| Compound | Case | Method | Remark | Electron affinity (EA) [eV] |
|---|---|---|---|---|
| InSe (indium monoselenide) | ultrathin sheet, bilayer, 180° twist, Se on top of In | r²SCAN | - | 4.48 |
| InS (indium monosulfide) | ultrathin sheet, two monolayers in the same orientation, sulfur above indium | PBE+D3(BJ) | - | 4.70 |
| ZrS<sub>2</sub> (zirconium disulfide) | ultrathin sheet | PBE+D3(BJ) | - | 5.30 |
| PtSe<sub>2</sub> (platinum diselenide) | ultrathin sheet, two monolayers in the same orientation, selenium above platinum | r2SCAN+rVV10 | - | 4.58 |
| Ge2SbBiSe5 | sheet, two layers, turned 180°, Se over a deeper Se | r2SCAN+rVV10 | doubtful | 4.61 |
| ScSbSe<sub>2</sub>Te | ultrathin sheet, bilayer, 180° twist, Te on top of Se | PBE+D3(BJ) | doubtful: the smearing may have much effect on the result | 3.93 |
| WSSe | ultrathin sheet, bilayer, parallel stacking, Se above a hollow site | HSE06@PBE | doubtful | 4.25 |
| BiSbSe3 | sheet | LDA | - | 5.28 |